## RuNiSi [Pnma], (100) surface, 8.2 Å film
HSE12s results
mean density of states in a window of roughly ±0.2 eV centred on E_F: 0.606 states/eV per atom

## Nb2W5 (0001) surface [R-3m, rhombohedral], film thickness 6.4 Å
GGA-PBEsol results
surface energy γ: 3.85 J m-2